DFT results

Formula	Space group	System	Theory	Remark	Result
Al<sub>2</sub>Ga<sub>2</sub>O<sub>8</sub>Sn	C2/m, monoclinic	uniaxial ε_[001] = +3%, ε<sub>⊥</sub> = 0	revPBE	-	directionally averaged hole effective mass (harmonic mean) 2.807 m0; E<sub>strained</sub> − E<sub>unstrained</sub> 8.558 meV atom⁻¹; uniaxial normal stress (compression negative) 7.705 GPa
BrCsI<sub>2</sub>Sn perovskite	P4/mmm, tetragonal	biaxial ε<sub>∥</sub> = +1.5%, (001) plane	r²SCAN	-	mean atomic volume 46.8 Å³ per atom
Cs<sub>2</sub>O	R-3m, rhombohedral	-	vdW-DF2	doubtful: it relaxed to a cell whose proportions differ from the given one's by over 8%	m<sub>e</sub>* 0.31 m0
Pb3SnTi2O9	Cm	-	PBE0	-	computed band gap E<sub>g</sub> 4.28 eV
Br<sub>2</sub>Co	-	atomically thin sheet, +2.4% uniaxial strain along the shortest lattice vector	WC	-	N(E) within ~0.2 eV of E<sub>F</sub> 1.569 states/eV per atom; spin polarization around the Fermi energy -84.48 %; largest single-site spin moment (m<sub>max</sub>) 2.392 Bohr magnetons
CrTiNbN3	P3m1	-	PBE	-	net spin moment 0.40 μB/atom
CoS<sub>4</sub>V	Cmmm, orthorhombic	-	LDA	-	ρ 4.295 g/cm3; mean distance to the closest neighbouring atom 2.204 Å; lattice constant a 7.417 Å; length of lattice vector b 7.559 Å; cell parameter along the c axis 3.284 Å; Co-site bond length averaged over the 6 nearest neighbours 2.188 Å
LiS<sub>2</sub>V	C2/m, monoclinic	-	PBEsol	-	lattice constant a 5.746 Å; length of lattice vector b 3.293 Å; cell parameter along the c axis 6.113 Å; ρ 3.503 g/cm3; mean distance to the closest neighbouring atom 2.410 Å; angle β between the conventional lattice vectors a and c 90.08 degrees
NbSi<sub>4</sub>W	Amm2, orthorhombic	biaxial ε<sub>∥</sub> = -1.2%, (010) plane	r²SCAN	-	mean atomic volume 14.0 Å³ per atom
MoN<sub>2</sub>Nb	Pmm2, orthorhombic	biaxial ε<sub>∥</sub> = -3.6%, (001) plane	revTPSS	-	mean atomic volume 9.9 Å³ per atom
ordered Sb<sub>2</sub>Se<sub>1.5</sub>Te<sub>1.5</sub>	-	atomically thin sheet, in-plane ε<sub>xx</sub> = ε<sub>yy</sub> = +3%	HSE06@PBE	doubtful	E<sub>vac</sub> − E<sub>CBM</sub> 4.45 eV
Al<sub>4</sub>CoNiPt<sub>2</sub>	I4mm, tetragonal	biaxial ε<sub>∥</sub> = -2%, (001) plane	PBEsol	-	N(E) within ~0.2 eV of E<sub>F</sub> 0.486 states/eV per atom; largest single-site spin moment (m<sub>max</sub>) 0.000 Bohr magnetons; E<sub>strained</sub> − E<sub>unstrained</sub> 3.800 meV atom⁻¹; average in-plane normal stress (+ tensile, − compressive) -1.758 GPa
MoTe2	-	sheet	revPBE	-	IP 4.80 eV
Cs2CoSe2	Ibam	+1.6% biaxial strain in the (100) plane	HSE06	not the ground state; doubtful: it includes the strain energy of another functional's geometry	E<sub>strained</sub> − E<sub>unstrained</sub> -3.616 meV atom⁻¹
C<sub>2</sub>HfSi	Cm, monoclinic	[010]–[100] shear strain: +6.75%	HSE03	-	computed minimum direct band gap 1.405 eV
MgN<sub>2</sub>Si	P-6m2, hexagonal	-	r²SCAN+D3(BJ)	-	N(E) within ~0.2 eV of E<sub>F</sub> 0.508 states/eV per atom; average v<sub>F</sub> 2.036 10⁵ m/s